compound; system; theory; remark; result
a-SiO2/O-Mo(PhEt)(PhEt·H)* with 4.1 OH nm⁻², formed via O-H* + Mo(PhEt)2 → O-Mo(PhEt)(PhEt·H)*; reaction Mo(PhEt)(PhEt·H)* + H2 → MoH(PhEt)(PhEt·H)* + H* (with that H on an atom that held the fragment, and then MoC16H22 leaves to the gas), 1.45 nm² surface unit cell, gas-phase pressure of 10 Pa; transition-state theory on HSE06-D3(BJ)//r2SCAN+rVV10; "not checked against measurements; one patch of a glass that a learned potential made; the precursor's own reaction is doubtful; the slab has a lower form"; "Ea for desorption of the gaseous product (Arrhenius, 250 °C) 1.40 eV; log10 of the rate coefficient for desorption of the gaseous product in s⁻¹ at 250 °C 6.4"
amorphous HfO2 with 6.7×10¹⁴ OH/cm²; "reaction O-H* + MoO2Cl2 → O-MoO2Cl* + HCl at a full inhibitor layer of 3-hexyne (bound by hexyne + H* → C6H11*; 2.5 per nm²), less one molecule per cell,, 1.19 nm² surface unit cell, gas-phase pressure of 10 Pa"; transition-state theory on optB88-vdW//r2SCAN+rVV10; "not checked against measurements; one patch of a glass that a learned potential made; with estimated vibrations"; "Ea for desorption of the gaseous product (Arrhenius, 400 °C) 0.52 eV; log10 of the rate coefficient for desorption of the gaseous product in s⁻¹ at 400 °C 11.8"